the aqueous equilibrium [Ag(C3H4N2)(OH)] + C3H3N2⁻ ⇌ [Ag(C3H3N2)2]⁻ + H2O, ligand, in any protonation state: pyrazole; r2SCAN-D4/SMD//B3LYP-D4 with no outer waters (remark: the same calculation in ωB97M-V/SMD missed its lab check; the method's mean absolute error on like measurements is 10.1 log units); log₁₀ K_bind (25 °C): 10.3
formation of [Ni(C6H5N3)2(H2O)4]²⁺ from [Ni(C6H5N3)(H2O)5]²⁺ and C6H5N3 in aqueous solution with release of H2O, ligand, in any protonation state: benzotriazole; PBE0-D3(BJ)/SMD//B3LYP-D4 with no outer waters (remark: the same calculation in ωB97M-V/SMD missed its lab check; the method's mean absolute error on like measurements is 10.0 log units); log₁₀ K_bind (25 °C): 1.9
reaction [Zn(H2O)6]²⁺ + C4H13N3 ⇌ [Zn(C4H13N3)(H2O)3]²⁺ + 3 H2O in aqueous solution, ligand, in any protonation state: diethylenetriamine; ωB97M-V/SMD//B3LYP-D4 with 12 explicit outer waters plus a DLPNO-CCSD(T) correction found without them (remark: the same calculation in ωB97M-V/SMD missed its lab check; the method's mean absolute error on like measurements is 2.3 log units); log₁₀ K_bind (25 °C): 13.7
complex formation equilibrium [Ce(H2O)8]³⁺ + C2H6O2 ⇄ [Ce(C2H6O2)(H2O)6]³⁺ + 2 H2O in aqueous medium, ligand, in any protonation state: ethylene glycol; r2SCAN-D4/SMD//B3LYP-D4 with 12 explicit outer waters (remark: the same calculation in ωB97M-V/SMD missed its lab check; the method's mean absolute error on like measurements is 2.9 log units; Ce's f orbital was held fixed, which can move it by several kJ/mol); log₁₀ K_bind (25 °C): 2.8
reaction [V(H2O)6]³⁺ + HPO4²⁻ ⇌ [V(H2PO4)(OH)(H2O)4]⁺ + H2O in aqueous solution, ligand, in any protonation state: phosphate; LC-ωPBE-D3(BJ)/SMD//B3LYP-D4 with no outer waters (remark: the same calculation in ωB97M-V/SMD missed its lab check; the method's mean absolute error on like measurements is 10.4 log units); log₁₀ K_bind (25 °C): 26.1
[Bi(NH2OH)(H2O)7]³⁺(aq) + NH2OH(aq) ⇌ [Bi(NH2OH)2(H2O)6]³⁺(aq) + H2O, ligand, in any protonation state: hydroxylamine; ωB97M-V/C-PCM//B3LYP-D4 with no outer waters (remark: the same calculation in ωB97M-V/SMD missed its lab check); log₁₀ K_bind (25 °C): 6.4
the aqueous equilibrium [Mn(H2O)6]²⁺ + Br⁻ ⇌ [MnBr(H2O)5]⁺ + H2O; PBE0-D3(BJ)/SMD//B3LYP-D4 with 12 explicit outer waters (remark: the same calculation in ωB97M-V/SMD missed its lab check; the method's mean absolute error on like measurements is 3.3 log units); log₁₀ K_bind (25 °C): 0.2
binding of the H3SiO4⁻ anion to [Sc(H3SiO4)(H2O)5]²⁺ yielding [Sc(H3SiO4)2(H2O)4]⁺ + H2O in water, ligand, in any protonation state: silicate; LC-ωPBE-D3(BJ)/SMD//B3LYP-D4 with no outer waters (remark: the same calculation in ωB97M-V/SMD missed its lab check; the method's mean absolute error on like measurements is 10.4 log units); log₁₀ K_bind (25 °C): 15.7
displacement of 2 H2O from [Zn(H2O)6]²⁺(aq) by C5H7NO4²⁻(aq) to form [Zn(C5H7NO4)(H2O)4](aq), ligand, in any protonation state: L-glutamate; PBE0-D3(BJ)/SMD//B3LYP-D4 with 12 explicit outer waters (remark: the same calculation in ωB97M-V/SMD missed its lab check; the method's mean absolute error on like measurements is 3.3 log units); log₁₀ K_bind (25 °C): 10.0
conversion of [Co(H2PO4)2(H2O)4] to [Co(H2PO4)3(H2O)3]⁻ in water by uptake of one H2PO4⁻ anion and loss of H2O, ligand, in any protonation state: phosphate; ωB97M-V/SMD//B3LYP-D4 with no outer waters (remark: this method missed its lab check; the method's mean absolute error on like measurements is 9.3 log units); log₁₀ K_bind (25 °C): 4.2; standard-state reaction Gibbs free energy (25 °C): -23.8 kJ mol⁻¹
the aqueous equilibrium [Sc(H2O)7]³⁺ + Br⁻ ⇌ [ScBr(H2O)5]²⁺ + 2 H2O; ωB97M-V/SMD//B3LYP-D4 with 12 explicit outer waters (remark: this method missed its lab check; the method's mean absolute error on like measurements is 2.5 log units; a species may have a lower form); log₁₀ K_bind (25 °C): 0.3; standard-state reaction Gibbs free energy (25 °C): -1.7 kJ mol⁻¹
[Hg(C2H3O2)(H2O)3]⁺(aq) + C2H3O2⁻(aq) ⇌ [Hg(C2H3O2)2(H2O)2](aq) + H2O, ligand, in any protonation state: acetate; DLPNO-CCSD(T)/CBS//B3LYP-D4 plus ωB97M-V/SMD solvation with no outer waters (remark: the same calculation in ωB97M-V/SMD missed its lab check; the method's mean absolute error on like measurements is 9.5 log units); log₁₀ K_bind (25 °C): 12.2